Simulation summary

compound & symmetry & case & functional & result \\
\hline
HfWSi$_2$C$_4$ & P3m1, No. 156 & Ga substitutional on Si (Ga$_\text{Si}$) (site 1 of 2), site fraction 1/8 & r2SCAN & substitution energy 1.30 eV \\
quadruple perovskite YV$_4$Cu$_3$O$_{12}$ & - & neutral O-site vacancy (v$_\text{O}$), relative to the pure elements, supercell of 40 atoms & PBEsol & formation energy 4.33 eV \\
Sc$_4$InBiO & P2$_1$/m, No. 11 & neutral Sc-site vacancy (V$_\text{Sc}$) (site 3 of 3), calculated in a cell of 28 atoms & HSE06 & density of states within about 0.4 eV of the Fermi level 0.566 states/eV per atom \\
NiCu$_3$ & - & slab cut parallel to the (001) plane, ~13 Å thick ({10-10} of the parent hexagonal lattice), outermost Cu replaced by Fe & PBEsol & mean distance to the nearest neighbour 2.447 Å; height between the outermost atoms 11.28 Å; distance from a replaced site to the nearest atom of the rest of the film 2.401 Å \\